[DFT-r2SCAN] Re (P63/mmc, #194), vacancy-assisted vanadium migration, occupying the Re lattice site, associated with a missing Re atom: Bader charge of V (at the transition state) = 1.03 e, magnetic moment of V (at the transition state) = 0 μB, relaxation volume (at the transition state) = -4.4 Å³, shortest V-Re distance (at the transition state) = 2.50 Å
[DFT-r2SCAN] TaC (Fm-3m), V migration by the interstitial mechanism: Bader charge of V (at the transition state) = 0.93 e, magnetic moment of V (at the transition state) = 0 μB, relaxation volume (at the transition state) = 20.0 Å³, shortest V-C distance (at the transition state) = 1.88 Å, shortest V-Ta distance (at the transition state) = 2.07 Å